First-principles data

trigonal PdPt₂Se₆ [P3̄1m], P3̄1m ordering, 33% unlike pairs by OFR2 -> near-Fermi-level density of states (DOS, window half-width ≈ 0.4 eV) 0.315 states/eV per atom
trigonal Sn₃V₂Se₁₀ [P3̄m1], at p = 8 GPa by DFT-LDA -> near-Fermi-level density of states (DOS, window half-width ≈ 0.4 eV) 0.436 states/eV per atom, electron spin polarization in an energy window around E_F 48.45 %, largest single-site spin moment (m_max) 1.120 μ_B